Calculated properties

When the Ca_Ga defect in wurtzite gallium(III) nitride (space group No. 186) (charge 0, spin 1/2, about Cs symmetry, nucleus: Ga with 4 N at 1.94 to 1.96 Å, 3.4 Å from the atom with the most spin, mean of 2 alike) is calculated with r²SCAN on HSE06 geometries (remark: the isotropic part lacks core polarization; in a test radical the isotropic part was over 25% off the all-electron value), the gallium-69 contact hyperfine constant is -8.97 MHz and the b(⁶⁹Ga) (axial hf term, A∥ = a + 2b) is 0.40 MHz.
We ran r²SCAN+rVV10 on the reaction OH* + AcOH → OAc* + H2O (surface group's replacement) on hydroxylated rutile SnO₂(110) with 4.7 terminal OH and 4.7 bridging OH per nm² (periodic surface cell, 1.29 nm²) (remark: sensitive to the slab's thickness) and found that its new Sn-O bond length in the product is 2.06 Å.
When a freestanding 1.58-nm-diameter nanowire oriented along the [110] direction of tetragonal niobium phosphide (space group No. 109) (wire stoichiometry Nb₂₉P₂₉, 58 atoms in the 1D unit cell) is calculated with RPBE on rescaled r²SCAN geometries (remark: this method missed its lab check on elements' work functions; partly reconstructed from the ideal cut), the electron work function is 4.00 eV.
We ran DD-PBE0 on HSE06 geometries on the F_O–Si_Hf pair in tetragonal hafnium orthosilicate (space group No. 141) (q = +2, S = 1/2, approximately C1 symmetry) and found that its summed spin population Σρ(F) is 0.00 electrons, its summed spin population Σρ(Hf) is -0.01 electrons, its summed spin population Σρ(O) is 1.03 electrons and its summed spin population Σρ(Si) is -0.02 electrons.